Calculated properties

Q: What does LAK on r²SCAN geometries give for a Ga atom (bonded to 4 O; 3.69 Å from the defect) at interstitial H (charge -1; as H on metal; nearest metals Ga at 1.6 Å, Ga at 2.1 Å, Ga at 2.8 Å, Ga at 2.8 Å and Ga at 3.5 Å) in Ga2O3 with an amorphous structure (remark: such values missed their lab check; a learned potential made the glass; usually not the lowest form at this charge)?
A: The ⁷¹Ga quadrupolar coupling constant C_Q is 15.0 MHz.

Q: What does LAK on r²SCAN geometries give for a Ga atom (with a share of the trapped electrons; neighbours O at 1.84, 1.91 and 1.91 Å; nearest metal In at 2.64 Å; 1.71 Å from the defect) at an O vacancy holding one H (charge -1; as H on metal; the missing O was bonded to 1 In, 1 Ga and 1 Zn; nearest metals In at 1.6 Å, Ga at 1.7 Å, Zn at 2.5 Å, Zn at 2.7 Å and Ga at 3.7 Å) in InGaZnO4 with an amorphous structure (remark: such values missed their lab check; a learned potential made the glass; metals trap two of the electrons, and in HSE06 such forms are almost never as stable as charge +1)?
A: The ⁷¹Ga quadrupolar coupling constant C_Q is -14.2 MHz and the electric-field-gradient (EFG) asymmetry η is 0.62.